Simulation summary

perovskite GdScO3 ((111) film at +2% biaxial strain, space group P21/c, pseudocubic axes a ≤ b ≤ c) was studied in PBEsol on r²SCAN+rVV10 geometries (remark: not checked against measurements), where its site-averaged aa component of the O Born effective charge tensor equals -2.71 e, its bb component of the Born effective charge tensor averaged over O sites equals -2.71 e and its ⟨Z*$_{cc}$⟩ of O equals -2.47 e.
Within DFT-PBEsol, the band of the antisymmetric Pt-C stretch of CH3 bonded to Pt (one mode per cell) at the reacting site after the step Pt(MeCp)Me3 → C9H15Pt* + H* (Pt(MeCp)Me3 dissociates at a C-H bond of the ring's methyl) on O/Ir(111) at θ = 1/4 ML, fcc hollow sites, (2×2) (supercell cross-section 1.0 nm²) (remark: not checked against measurements; the product may have lower forms) is found to have an IR intensity per cell with the field normal to the surface of 3.0 km/mol.
Within rev-vdW-DF2, CH$_3$CNH on the (111) surface of platinum is found to have a net charge of the adsorbed species by Bader analysis of 0.05 e, a work function change upon adsorption at one adsorbate per 1.29 nm² of -0.96 eV and a highest harmonic wavenumber of the adsorbate of 3375 cm^-1.
Zn/Hf co-doped rocksalt Al$_{0.75}$Sc$_{0.25}$N with 4.17% Zn and 4.17% Hf on the cation sites (zero external stress, random alloy modelled by one Al$_{32}$Sc$_{12}$Hf$_2$Zn$_2$N$_{48}$ SQS) was studied in HSE06 on r²SCAN+rVV10 geometries (remark: not checked against measurements), where its VBM relative to wurtzite, aligned at the anions equals 0.76 eV and its lowest unoccupied level relative to that of the wurtzite phase, aligned at the anions equals -0.62 eV.
MgZnO$_2$ (Pmc21) with Sn replacing 6.25% of the Zn atoms, i.e. 1.3×10²¹ Sn atoms per cm³ (periodically doped ordered alloy, neutral impurities, r2SCAN cell parameters from before doping, excluding SOC) was studied in HSE06 on r²SCAN geometries (remark: not checked against measurements; the conduction band edge is ill-defined), where its conduction band edge shift ΔE$_c$ on doping (lowest split level) equals -1.948 eV, its spectral weight of the lowest CBM-derived level equals 31 %, its energy shift on doping of the second-lowest component of the split conduction band minimum equals 0.547 eV and its spectral weight of the second-lowest sublevel of the split CBM equals 67 %.
Within PBE0-D3(BJ)//ωB97X-D3(BJ), the gas-phase dissociative ionization e⁻ + PdMe2(PMe3) → PdMe(PMe3) + CH3⁺ + 2 e⁻ (remark: not checked against measurements) is found to have a 0 K thermochemical limit for the reaction of 11.92 eV.
the elementary step SiCl$_3$OC(CH$_3$)(CHC(CH$_3$)(O))(ads) → SiCl$_2$OC(CH$_3$)(CHC(CH$_3$)(O))(ads) + Cl(ads) on NiSi(010) with Ni/Si termination, indexed with axes b < a < c was studied in r²SCAN+rVV10//rev-vdW-DF2 (remark: the same calculation in rev-vdW-DF2 missed its lab check), where its transition-state energy referenced to the vapor-phase reactant equals -2.09 eV.
The band of the antisymmetric C-H stretch of CH3 bonded to N (the higher in wavenumber of 2 such; 3 modes per cell) at the reacting site after the step Ge-H* + Hf(NMe2)4 → Ge-Hf(NMe2)3* + HNMe2 on Ge(111), with one H on each top Ge atom (1.2 nm² cell) was studied in r²SCAN+rVV10 (remark: the product may have lower forms), where its intensity-weighted mean harmonic frequency equals 3097 cm^-1, its ν$_{anh}$ (Morse estimate) equals 2966 cm^-1 and its harmonic wavenumber ν̃ of the deuterated analogue (D instead of H) equals 2291 cm^-1.
Within TASK, H_i near the Si$_3$N$_4$/GaN(1$\bar{1}$00) interface (5.8 Å into the GaN from interface 2, bonded to 1 Ga + 1 N at charge +1, bonded to 3 Ga at charge -1) (remark: one site in one model; the H stays a proton, with its electrons on the stack's own atoms; the same calculation in HSE06 missed its lab check) is found to have an effective correlation energy U for defect charge q = 0 of -1.87 eV.
2H-MoS2 (P63/mmc) with Br on 2.08% of the S sites (7.7×10²⁰ cm⁻³) (bulk layered crystal, periodic array of neutral dopants, at the undoped r2SCAN+rVV10 lattice, site symmetry 3m, no spin-orbit coupling) was studied in r²SCAN on r²SCAN+rVV10 geometries (remark: not checked against measurements; another form is close in energy, and other methods may prefer it; its carriers are neither clearly free nor bound), where its energy of the conduction valley at K relative to the band edge in the undoped host equals 0.064 eV and its shift on doping of the K conduction valley relative to the conduction band minimum equals 0.093 eV.
Within rev-vdW-DF2, the band of the Si-H stretch of SiH bonded to three Si (mixed with the antisymmetric Ge-H stretch of GeH3 bonded to Si; one mode per cell) at the reacting site after the step GeH4(g) → GeH3* + H* (at an adatom and the nearest rest atom (bare Si and bare Si)) on clean Si(111)-2×2 with adatoms (1.5 nm² cell) (remark: not checked against measurements; the product may have lower forms) is found to have an IR intensity per cell with the field normal to the surface of 7.4 km/mol.
Within DFT-r2SCAN, an In atom (bonded to 5 O and 1 H; to 6 O without the defect; 2.03 Å from the defect) at an O vacancy holding one H (charge -1; as H on metal; the missing O was bonded to 2 In and 2 Ga; nearest metals In at 1.9 Å, Ga at 2.1 Å, In at 2.2 Å, Ga at 2.3 Å and Ga at 3.4 Å) in amorphous In-Ga oxide (In:Ga = 2:1) (remark: such values missed their lab check, which had only other elements; a learned potential made the glass; it may ionize in a larger cell; metals trap two of the electrons, and in HSE06 such forms are almost never as stable as charge +1; includes a lasting rearrangement of the glass) is found to have a ¹¹⁵In NMR quadrupolar coupling parameter C_Q of -287 MHz and a η$_Q$ of 0.46.
Al on B's site in h-BN (space group P63/mmc) (net spin 0 μB at charge 0 and 1 μB at charge -1) was studied in DFT-HSE06 (remark: one charge is never the lowest (negative U); one vibration describes it poorly; from an extrapolated curve; such barriers missed their lab check, and real ones can be far lower), where its ΔE$_b$ for electron capture, q = 0 (classical, from potential energy curves along the configuration coordinate) equals 0.25 eV, its Marcus activation energy for electron capture by the defect in charge state 0 equals 0.23 eV and its ΔE$_b$ for h⁺ capture (Marcus), initial charge state -1 equals 2.21 eV.
a Ga dangling bond (backed by three N) near the interface of SiO2 on the polar faces of Al0.25Ga0.75N (0.6 Å into the Al0.25Ga0.75N from interface 1, the metal face, (0001), of Al0.25Ga0.75N against SiO2, total charge 0, reaction: among the atoms of Ga• + HF, a step that breaks F-H and forms Al-F and O-H) was studied in LC-ωPBE (remark: one path at one site in one model; a more direct path may be much lower; an end point may not be fully relaxed; more than one step, with one saddle converged; no saddle lies above both ends; not checked against measurements), where its TS energy referenced to the separated reactants, neutral dangling bond and gas-phase HF equals -0.46 eV.
Within r²SCAN+rVV10//rev-vdW-DF2, the reaction Cu(hfac)(cod)* → Cu(cyclo[CH2CH2CHCHCH2CHCHCH])(hfac)* + H* on Al-terminated θ-CuAl2(001) precovered with 21.9 Cu per nm² (1.83 nm² cell, cod: 1,5-cyclooctadiene, hfac: hexafluoroacetylacetonate) (remark: the same calculation in rev-vdW-DF2 missed its lab check on clean surfaces' barriers; the barrier may be far too high, as the path may not begin at the reactant's lowest pose; counts from the reactant's rearranged layer; the top may be too high, as its layer is in a higher form than the reactant's; the layer is metastable; it binds differently on the clean surface) is found to have an E$_{TS}$(covered) − E$_{TS}$(clean), both relative to the gas phase of -0.16 eV.
Within optB88-vdW//rev-vdW-DF2, the reaction MoCp2Cl2* → Mo(cyclo[CCHCHCHCH])CpCl2* + H* on Mo(110) precovered with 24.0 B per nm² (1.75 nm² cell) (remark: the same calculation in rev-vdW-DF2 missed its lab check on clean surfaces' barriers; the barrier may be too high, as the path starts above the reactants' lowest state; the search may have missed a lower arrangement of the layer; it binds differently on the clean surface; further bonds break past the saddle) is found to have an E$_{TS}$(covered) − E$_{TS}$(clean), both relative to the gas phase of 1.69 eV.
zinc substituting for hafnium near the interface of amorphous HfO$_2$ on amorphous In$_3$GaZn$_2$O$_8$ (within a-HfO$_2$, 1.7 Å beyond interface 2, first shell of 6 O) was studied in TASK (remark: one site in one model; a metastable level in HSE06; involves a charge at which the stack's own anions bond to each other; the same calculation in HSE06 missed its lab check), where its +1/0 trap level above the valence band edge of amorphous In$_3$GaZn$_2$O$_8$ equals 0.04 eV and its 0/-1 trap level above the valence band edge of amorphous In$_3$GaZn$_2$O$_8$ equals 0.58 eV.
Within CCSD(T) with a fixed core hole on r²SCAN+rVV10 geometries, a B atom (bonded to 3 C) of gaseous trimethylborane (BMe3) (isolated molecule) is found to have a B 1s binding energy shift relative to B bonded to 3 Cl in gas-phase BCl$_3$ of -3.96 eV.
Within PBEsol on r²SCAN geometries, Cr diffusing interstitially in hexagonal Ti$_2$AlC (space group No. 194) (remark: not checked against measurements) is found to have a barrier to migration parallel to the (001) plane of 0.28 eV, an E$_m$ (3D), upper bound of 4.48 eV and a solution energy at the highest saddle point, relative to bulk Cr of 2.64 eV.
An In atom (neighbours O at 2.09, 2.09, 2.11, 2.15 and 2.29 Å; nearest metal Zn at 3.10 Å; 4.93 Å from the defect) at an O vacancy holding one H (charge 0; as H on metal; the missing O was bonded to 3 In; nearest metals In at 2.0 Å, In at 2.2 Å, In at 2.3 Å, Zn at 3.1 Å and In at 3.1 Å) in InGaZnO$_4$ in the amorphous state was studied in LAK on r²SCAN geometries (remark: a learned potential made the glass; the structure isn't a minimum in HSE06; it may ionize in a larger cell; this form is never the stable one in HSE06), where its s-channel spin population in the atom's projector augmented-wave sphere equals 0.003 electrons, its p component of the local spin magnetization in the PAW sphere equals 0.000 electrons and its atomic d spin population ρ$_d$ within the PAW radius equals 0.000 electrons.
the dissociation of adsorbed NH$_3$ to adsorbed NH$_2$ and H on Ru(10$\bar{1}$5) with 1.8 preadsorbed acetylacetonate ligands per nm² (1.69 nm² cell, acac: acetylacetonate) was studied in optB88-vdW//rev-vdW-DF2 (remark: the same calculation in rev-vdW-DF2 missed its lab check on clean surfaces' barriers; the clean surface's cell may differ in width), where its E$_{TS}$(covered) − E$_{TS}$(clean), both relative to the gas phase equals 0.07 eV.
[Ti(H$_2$O)$_6$]³⁺(aq) + NO$_3$⁻(aq) ⇌ [Ti(NO$_3$)(H$_2$O)$_5$]²⁺(aq) + H$_2$O (ligand, in any protonation state: nitrate) was studied in PBE0-D3(BJ)/SMD//B3LYP-D4 with 12 explicit outer waters (remark: the same calculation in ωB97M-V/SMD missed its lab check; the method's mean absolute error on like measurements is 3.3 log units), where its log₁₀ K$_{bind}$ (25 °C) equals 0.0.
Within r²SCAN ΔSCF on r²SCAN+rVV10 geometries, a C atom (bonded to H, 2 C and Mg; C-C 1.42 Å, C-Mg 2.31 Å; one of 5 alike) of intact adsorbed MgCp2 on fluorinated m-HfO$_2$($\bar{1}$11) slab with 18.3 F atoms per nm² of surface (at a coverage of 0.76/nm²) (remark: its lab check passed, but had no case like this; the surface is metastable, as it has a lower form; partly dissociated, with a bond stretched by over 18%; a bond of the surface opens) is found to have a C 1s binding energy (referenced to the vacuum level of the adsorbate-free surface, calibrated to one measured line) of 290.62 eV.
Within r²SCAN+rVV10, I-for-H exchanged 4H-SiC(0001) (12.2 per nm²) starting from one H on every top Si (0.98 nm^2 surface supercell) (remark: a rebuilt layer, which a real surface needn't reach; on the hexagonally stacked one of this polytype's two terraces) is found to have a pre-modification mean Bader charge of surface C that becomes bonded to 1 added I of -2.89 e, an average Bader charge on surface C atoms with 1 added I, after surface modification of -2.25 e, a mean C–Si back-bond length before modification, for back bonds that stay intact, surface C bonded to 1 of the added I of 1.883 angstrom and a final mean length of surviving C–Si back bonds at surface C coordinated by 1 added I of 1.896 angstrom.